Calculated properties

r2SCAN+rVV10 run on K2Au (space group P63/mmc) finished: exfoliation energy = 20.8 meV/Å², exfoliation energy without the dispersion term = 17.6 meV/Å²
DFT-r2SCAN run on Cd3In3As2PSe3 (space group Cm) finished: density = 5.40 g/cm³, energy above competing phases = 16 meV/atom, cohesive energy = 2.82 eV/atom
DFT-r2SCAN run on K3SbO (space group P1) finished: formation energy = -1.05 eV per atom
DFT-HSE06 run on Ta7Sc4CuO24 (space group P2) finished: magnetic moment = 0.00 μB per atom
DFT-r2SCAN run on Hf3PbC2 (space group P63/mmc) finished: formation energy = -0.88 eV per atom
DFT-r2SCAN run on Ir19Al17Si25 (space group Cm) finished: formation energy = -0.65 eV per atom
DFT-r2SCAN run on chalcopyrite zinc germanium phosphide(110) (space group I-42d) finished: ionization energy = 5.55 eV
DFT-r2SCAN run on HfZrN2IBr (space group P21/m), (001) surface finished: ionization energy = 5.89 eV
r2SCAN+rVV10 run on nickel bismuthide (space group Pmma) finished: density = 11.37 g/cm³, energy above competing phases = 52 meV/atom, cohesive energy = 3.68 eV/atom, states at Fermi level = 0.69 per eV per atom
r2SCAN+rVV10 run on Au2SiS3 (space group C222) finished: calculated band gap = 1.99 eV
DFT-r2SCAN run on NaCa12Sn4SbTe18 (space group P4mm), neutral Ca vacancy finished: change of the net moment by a vacancy = 0.00 μB
DFT-r2SCAN run on Li2ZnGeSe2S2 (space group Pmn21) finished: electronic permittivity by r2SCAN = 5.02